B7P2As3Sb2 [R3m, no. 160] | PBEsol | bulk modulus: 133 GPa